crystal  case  method  surface formation energy [J/m2]
clausthalite (PbSe)  (001) facet, 18.3 Å thin film  PET-OMat-S (machine-learned potential)  0.15